[DFT-r2SCAN] orthorhombic TaNbPt2Si2 in #31: density = 13.16 g/cc, mean nearest-neighbor separation = 2.478 Å, lattice constant a = 3.812 Å, lattice parameter b = 6.452 Å, cell parameter along the c axis = 7.391 Å, average distance from Nb to its 13 nearest neighbors = 2.899 Å
[DFT (LDA)] tetragonal TiAgAl2 in #99, (110) slab, d_slab = 8.4 Å: calculated energy band gap = 0.00 eV
[PET-MAD-S 1.6 (machine-learned potential)] tetragonal AgAl7 in #123, neutral Al monovacancy (VAl) (site 1 of 4), aluminum-rich, 32 atoms/cell: E_f = 0.74 eV
[PET-OMat-S (machine-learned potential)] monoclinic Hg2Zn3SeS2Te2 in #8: polycrystalline transverse sound velocity = 1.821 km/s, θD from elastic constants = 202.1 K
[SG4] orthorhombic Co2NiCuAl4 in #25, substitutional Ru on the Co site (RuCo) (site 1 of 2), site fraction 1/8: density of states within about 0.4 eV of the Fermi energy = 0.413 states/eV per atom
[DFT-PBEsol] tetragonal ordered AlAs0.25Sb0.75 in #121, neutral As monovacancy (VAs), 32-atom host supercell, chemical potentials taken from the elemental phases: E_f = 3.59 eV
[DFT-PBEsol] monoclinic Ag2HgGeSe3Te in #8: formation enthalpy = -0.14 eV atom⁻¹
[DFT-r2SCAN] La4Pt2Pd6Al7Ni in P-42m, far pair (remark: doubtful): defect–defect interaction energy (negative if attractive) = -0.134 eV